Computed values

When Rb2C2O4(CO3) [P21] is calculated with r2SCAN, the average volume per atom is 17.5 Å^3/atom.